First-principles data

Calculations on CdAlSbSe (space group R3m) (at 600 K) with r²SCAN+rVV10 yield a wavenumber below which modes carry 50% of the heat in a polycrystal with 100 nm grains of 55 cm⁻¹ and a wavenumber below which modes carry 90% of the heat in a polycrystal with 100 nm grains of 96 cm⁻¹. Calculations on tetragonal B1 Ba1 Cu1 Nd1 O5 (space group #100) (300 K) with r²SCAN yield a wavenumber below which modes carry 50% of the heat in a polycrystal with 100 nm grains of 77 cm⁻¹ and a wavenumber below which modes carry 90% of the heat in a polycrystal with 100 nm grains of 322 cm⁻¹. Calculations on monoclinic strontium calcium copper oxide (Sr₃CaCu₂O₆) (space group #8) (600 K) with r²SCAN yield a wavenumber below which modes carry 50% of the heat in a polycrystal with 100 nm grains of 83 cm⁻¹ and a wavenumber below which modes carry 90% of the heat in a polycrystal with 100 nm grains of 249 cm⁻¹. Calculations on rhombohedral Li₃VO₄·6H₂O (space group #146) (300 K) with r²SCAN yield a wavenumber below which modes carry 50% of the heat in a polycrystal with 100 nm grains of 56 cm⁻¹ and a wavenumber below which modes carry 90% of the heat in a polycrystal with 100 nm grains of 177 cm⁻¹. Calculations on monoclinic magnesium cobalt tantalum oxide (Mg₂CoTa₂O₈) (space group #15) (600 K) with r²SCAN+U yield a wavenumber below which modes carry 50% of the heat in a polycrystal with 100 nm grains of 69 cm⁻¹ and a wavenumber below which modes carry 90% of the heat in a polycrystal with 100 nm grains of 415 cm⁻¹. With r²SCAN+rVV10, we obtain for orthorhombic barium platinum selenide (Ba₃PtSe₂) (space group #71) (300 K) a wavenumber below which modes carry 50% of the heat in a polycrystal with 100 nm grains of 49 cm⁻¹ and a wavenumber below which modes carry 90% of the heat in a polycrystal with 100 nm grains of 97 cm⁻¹. With r²SCAN, we obtain for CdCrO4 (space group Cmcm) (at 300 K) a wavenumber below which modes carry 50% of the heat in a polycrystal with 100 nm grains of 57 cm⁻¹ and a wavenumber below which modes carry 90% of the heat in a polycrystal with 100 nm grains of 184 cm⁻¹. Calculations on hexagonal Ca1 O1 Se1 Zn1 (space group #186) (300 K) with r²SCAN yield a wavenumber below which modes carry 50% of the heat in a polycrystal with 100 nm grains of 77 cm⁻¹ and a wavenumber below which modes carry 90% of the heat in a polycrystal with 100 nm grains of 237 cm⁻¹. Calculations on trigonal Hf1 O6 Sr1 Te1 (space group #163) (300 K) with r²SCAN yield a wavenumber below which modes carry 50% of the heat in a polycrystal with 100 nm grains of 67 cm⁻¹ and a wavenumber below which modes carry 90% of the heat in a polycrystal with 100 nm grains of 169 cm⁻¹. With r²SCAN, we obtain for Hf3Ni4Bi2Sb2 (space group I-42m) (at 600 K) a wavenumber below which modes carry 50% of the heat in a polycrystal with 100 nm grains of 52 cm⁻¹ and a wavenumber below which modes carry 90% of the heat in a polycrystal with 100 nm grains of 115 cm⁻¹. With r²SCAN+rVV10, we obtain for hexagonal strontium antimonide (SrSb) (space group #189) (300 K) a wavenumber below which modes carry 50% of the heat in a polycrystal with 100 nm grains of 51 cm⁻¹ and a wavenumber below which modes carry 90% of the heat in a polycrystal with 100 nm grains of 110 cm⁻¹. Calculations on trigonal Fe1 Ge2 La6 S14 (space group #143) (300 K) with r²SCAN yield a wavenumber below which modes carry 50% of the heat in a polycrystal with 100 nm grains of 40 cm⁻¹ and a wavenumber below which modes carry 90% of the heat in a polycrystal with 100 nm grains of 85 cm⁻¹. Calculations on La3Al5S12 (space group Ia-3d) (at 600 K) with r²SCAN yield a wavenumber below which modes carry 50% of the heat in a polycrystal with 100 nm grains of 42 cm⁻¹ and a wavenumber below which modes carry 90% of the heat in a polycrystal with 100 nm grains of 169 cm⁻¹. Calculations on tetragonal zinc cobalt iron oxide (Zn₃CoFe₈O₁₆) (space group #115) (300 K) with r²SCAN+U yield a wavenumber below which modes carry 50% of the heat in a polycrystal with 100 nm grains of 89 cm⁻¹ and a wavenumber below which modes carry 90% of the heat in a polycrystal with 100 nm grains of 235 cm⁻¹. Calculations on Co2O(PO4) (space group C2/c) (at 600 K) with r²SCAN+U yield a wavenumber below which modes carry 50% of the heat in a polycrystal with 100 nm grains of 100 cm⁻¹ and a wavenumber below which modes carry 90% of the heat in a polycrystal with 100 nm grains of 315 cm⁻¹. With r²SCAN, we obtain for rhombohedral barium platinum oxide (Ba₄PtO₆) (space group #167) (300 K) a wavenumber below which modes carry 50% of the heat in a polycrystal with 100 nm grains of 60 cm⁻¹ and a wavenumber below which modes carry 90% of the heat in a polycrystal with 100 nm grains of 176 cm⁻¹.